[r2SCAN] In-Ga-O in the amorphous phase (In:Ga at. ratio 1:2), O atom (bonded to 3 Ga; 3.37 Å from the defect) at interstitial H (charge +1; as a hydroxyl; nearest metals Ga at 2.4 Å, Ga at 2.4 Å, Ga at 3.0 Å, Ga at 3.1 Å and In at 3.4 Å) (remark: such values missed their lab check; a learned potential made the glass): oxygen-17 quadrupolar coupling C_Q = 6.37 MHz, electric field gradient asymmetry parameter = 0.20
[r²SCAN on HSE06 geometries] monoclinic HfO2 [P21/c], complex of the lithium interstitial and a lanthanum-on-hafnium substitution, charge +2, spin 1, about C1 symmetry, nucleus: O with 1 Li at 2.03 Å, 2 Hf at 2.08 to 2.30 Å, 1 O at 2.22 Å and 1 La at 2.38 Å, with the most spin (remark: in a test radical the isotropic part was over 25% off the all-electron value): isotropic ¹⁷O HFCC = -44.1 MHz, anisotropic ¹⁷O hyperfine coupling constant b (A∥ = a + 2b) = -39.5 MHz
[r²SCAN+rVV10] WF6 adsorbed on α-cristobalite SiO2(101) with 4.9 Cl per nm², coverage 0.61 per nm², intact: shortest nonbonded W···Cl distance between adsorbate W and surface Cl = 4.04 Å, largest Δd(W-F) on adsorption = 0.006 Å
[r2SCAN] In-Zn-O in the amorphous phase (In:Zn at. ratio 1:2), Zn atom (bonded to 4 O; 3.72 Å from the defect) at an O vacancy holding two H (charge 0; as two H on metals; the missing O was bonded to 1 In and 3 Zn; nearest metals Zn at 1.9 Å, Zn at 2.0 Å, In at 2.1 Å, Zn at 2.7 Å and Zn at 2.9 Å) (remark: such values missed their lab check; a learned potential made the glass): C_Q(⁶⁷Zn) = 35.0 MHz, electric field gradient asymmetry parameter = 0.12
[HSE06] missing O atom near the interface of amorphous HfO2 with amorphous Al2O3, within a-HfO2, 3.0 Å beyond interface 1, first shell of 3 Hf (remark: one site in one model; this method missed its lab check): isotropic hyperfine coupling constant A_iso of the 177Hf nucleus with the most spin density, charge state +1 = 125.3 MHz
[binary-encounter-Bethe (BEB) theory on G0W0 levels//ωB97X-D3(BJ)] gaseous MgF(OH), name: fluoro(hydroxo)magnesium (remark: not checked against measurements): total EI cross section (100 eV) = 5.75 Å², total EI cross section (200 eV) = 4.88 Å², total EI cross section (500 eV) = 3.04 Å², total EI cross section (1000 eV) = 1.89 Å²
[r2SCAN] In-Ga-O in the amorphous phase (In:Ga at. ratio 2:1), In atom (bonded to 6 O; 2.17 Å from the defect) at an O vacancy (charge +2; the missing O was bonded to 2 In and 2 Ga; nearest metals In at 1.8 Å, Ga at 2.1 Å, In at 2.2 Å, Ga at 2.6 Å and Ga at 3.4 Å) (remark: not checked against measurements; a learned potential made the glass; includes a lasting rearrangement of the glass; without the cell's charged background, about 0.2 eV higher per unit of positive charge; with the core hole its sign may differ): In 1s binding energy shift in the initial-state approximation, relative to the In mean in the pristine film = -0.22 eV, defect-induced initial-state shift in the In 1s binding energy of the same atom = 0.18 eV
[optB88-vdW//rev-vdW-DF2] Al(CH3CH(CH2)CH3)Cl* → AlCl* + CH3CH(CH2)CH3* on the Al/Ru-terminated RuAl(110) surface (remark: the same calculation in rev-vdW-DF2 missed its lab check): activation barrier relative to the adsorbed reactant = 0.36 eV
[ωB97M-V//ωB97X-D3(BJ)] abstraction CoH(PF3)4(g) + Cl(g) → Co(PF3)4(g) + HCl(g) (remark: this method missed its lab check on transition metals' reaction enthalpies): ΔrH(298 K) = -150.4 kJ mol⁻¹, ΔG_rxn (100 °C, 1 bar) = -166.7 kJ mol⁻¹, ΔG_rxn (200 °C, 1 bar) = -170.8 kJ mol⁻¹, ΔG_rxn (300 °C, 1 bar) = -174.7 kJ mol⁻¹, ΔG_rxn (400 °C, 1 bar) = -178.5 kJ mol⁻¹
[r2SCAN] In-Ga-O in the amorphous phase (In:Ga at. ratio 3:1), O atom (bonded to 2 In and 1 Ga; 3.75 Å from the defect) at an O vacancy (charge +2; the missing O was bonded to 3 In and 1 Ga; nearest metals In at 1.9 Å, In at 2.2 Å, Ga at 2.4 Å, In at 2.6 Å and In at 3.3 Å) (remark: such values missed their lab check; a learned potential made the glass): oxygen-17 quadrupolar coupling C_Q = 4.48 MHz, electric field gradient asymmetry parameter = 0.20
[harmonic transition-state theory on rev-vdW-DF2] reaction Rh(EtCp)(chd)* → Rh(cyclo[CH2CHCHCHCHCH])(EtCp)* + H* on Rh(111) precovered with 7.6 O per nm², 1.57 nm² cell, chd: 1,3-cyclohexadiene (remark: this method missed its lab check on clean surfaces' barriers; the layer has a lower arrangement that the search missed; counts from the reactant's rearranged layer; the top may be too high, as its layer is in a higher form than the reactant's; the search may have missed a lower arrangement of the layer; any barrier to entering the layer is left out; may be too fast, as any rise to the separated fragments isn't counted): log10(sr) at 300 °C, with sr the reactive sticking coefficient without blocking by the layer = 0.0
[r²SCAN ΔSCF] amorphous In-Ga-Zn oxide (In:Ga:Zn = 2:3:1), O atom (neighbours Zn at 1.91 Å (which has 4 O), In at 2.09 Å (5 O), In at 2.11 Å (5 O); 2.46 Å from the defect) at an O vacancy (charge 0; the missing O was bonded to 2 In and 1 Ga; nearest metals Ga at 1.5 Å, In at 1.7 Å, In at 2.5 Å, Ga at 2.8 Å and Zn at 3.1 Å) (remark: not checked against measurements; a learned potential made the glass): oxygen 1s core-level binding energy minus its mean value in the film without defects = -0.07 eV
[RPBE + transition-state theory with a kT/h prefactor] C dangling-bond defect with three C back-bonds near the SiO2/diamond(111) interface, 0.7 Å into the diamond from interface 1, total charge 0, reaction: C• + H2 → C-H + H (remark: one path at one site in one model; not checked against measurements): log10 of the forward rate constant (s⁻¹) from the ZPE-corrected barrier at 125 °C = 6.2, log10 of the forward rate constant (s⁻¹) from the ZPE-corrected barrier at 400 °C = 9.2, log10 of the backward rate constant in s⁻¹, including ZPE correction, at 125 °C = 8.6, log10 of the backward rate constant in s⁻¹, including ZPE correction, at 400 °C = 10.6
[r²SCAN + harmonic transition-state theory] tetragonal IrO2 [P42/mnm], Ar_i diffusion, along the slowest direction, in the (001) plane (remark: not checked against measurements; the small cell strains the saddle, raising its energy; most of the impurity would be trapped at vacancies, so a measured diffusivity would be lower): base-10 logarithm of the diffusivity D (m²/s) at 100 °C = -42.2, base-10 logarithm of the diffusivity D (m²/s) at 400 °C = -26.2, base-10 logarithm of the diffusivity D (m²/s) at 800 °C = -18.7, Arrhenius activation energy Ea of diffusion at 400 °C = 2.67 eV, common logarithm of the diffusion frequency factor D₀ in m²/s at 400 °C = -6.2
[rev-vdW-DF2//r²SCAN+rVV10] 4H-SiC(000-1), with one H on each top C atom, etch step (*Si)3CH + OH(g) → (*Si)3C• + H2O(g) (OH• taking H), 0.98 nm² cell (remark: not checked against measurements; on the hexagonally stacked one of this polytype's two terraces; the gas has taken charge in one state, which semilocal DFT tends to put too low): adsorption energy before reaction (negative if bound) = -0.76 eV
[HSE06 on r²SCAN geometries] a-InGaZnO (In:Ga:Zn = 1:4:1), Ga atom (bonded to 4 O; 3.65 Å from the defect) at an O vacancy holding two H (charge 0; as two H on metals; the missing O was bonded to 3 Ga; nearest metals Ga at 2.1 Å, Ga at 2.3 Å, Ga at 2.9 Å, Zn at 3.0 Å and Ga at 3.2 Å) (remark: such values missed their lab check; a learned potential made the glass; includes a lasting rearrangement of the glass): ⁷¹Ga quadrupolar coupling constant C_Q = -19.7 MHz